DFT results

Crystal & Symmetry & Case & Theory & Result & experimental value \\
\hline
Zr$_2$IrAl$_3$(21$\bar{3}$1) surface & R$\bar{3}$m & - & DFT (r2SCAN) & surface energy 2.07 J/m² & - \\
AgZn$_2$InS$_4$ & I$\bar{4}$2m & - & hybrid DFT (HSE06) & calculated least direct gap 2.18 eV; calculated band gap with spin-orbit coupling 2.17 eV; density 4.50 g/cm³; energy above competing phases 17 meV/atom & Ag0.5In0.5ZnS2 (alloy): optical gap = 1.95 eV (solid solution of ZnS and AgInS2) \\
C$_6$N$_{16}$(10$\bar{1}$1) surface & P6$_3$/m & - & DFT (r2SCAN) & ionization potential 6.76 eV & - \\
NaGdO2 & R-3m & - & DFT (r2SCAN) & formation energy -2.95 eV per atom & - \\
HgXe$_7$I$_8$F$_{56}$ & C2/m & - & hybrid DFT (HSE06) & calculated band gap 4.85 eV & - \\
ScVO$_3$ & Ibca & gap: HSE06, wavelength: 589, thickness: 500 & r2SCAN+U with independent particles and HSE06's gap & spread of the onset of absorption between polarisations 0.17 eV; absorption coefficient at 589 nm 0.00 per μm; limiting solar efficiency of a film 500 nm thick 7.2 %; electronic permittivity by independent particles 4.35 & - \\
Rh$_7$Ir$_3$ & C2/m & Sb as a dilute alloying solute & DFT (r2SCAN) & heat of solution of Sb -0.65 eV; heat of solution of Sb at saturation 0.47 eV; change of volume by one atom of Sb 4.9 Å³ & - \\
CuCdInSe3 & I-42d & - & hybrid DFT (HSE06) & calculated least direct gap 0.92 eV; calculated band gap with spin-orbit coupling 0.83 eV & - \\